DFT results

r2SCAN meta-GGA predicts that Hf$_{3}$ZrRh$_{4}$ (space group R$\bar{3}$m) has an optical absorption per unit volume of a small spherical particle in water between 400 and 700 nm of 20 μm²/μm³ and an optical absorption per unit volume of a small spherical particle in water between 700 and 1350 nm of 5.1 μm²/μm³.
r2SCAN meta-GGA predicts that FeZn$_{3}$ (space group Pm$\bar{3}$m) has an interband ε$_{2}$ at 3 eV of 13 and an interband ε$_{2}$ at 5 eV of 10.
r2SCAN meta-GGA gives Zr$_{4}$Ni$_{2}$S (space group C2/m) a width of the photon-energy range with hyperbolic dispersion of 0.00 eV and a mean ε2 over 800–2500 nm (interband only, no Drude term) of 38.
r2SCAN+rVV10 shifted to the HSE06 gap predicts that ScCl$_{3}$ (space group R$\bar{3}$) has an E$_{onset}$ (direct absorption, α = 1/μm) of 5.37 eV, a theoretical absorption onset relative to the band gap of 0.20 eV, an E$_{onset}$ (direct absorption, α = 10/μm) of 5.43 eV, an α at 589 nm (direct transitions only) of 0.00 per μm and an ideal solar cell efficiency η (thickness L = 0.5 μm, direct absorption) of 0.0 %.